DFT-r2SCAN gives La2Zn17 (space group R-3m) a B0 of 88 GPa. r2SCAN+rVV10 predicts that Cu3Ga3Te4Se2 (space group C2) has a shear modulus G of 29 GPa and an elastic modulus (E) of 75 GPa.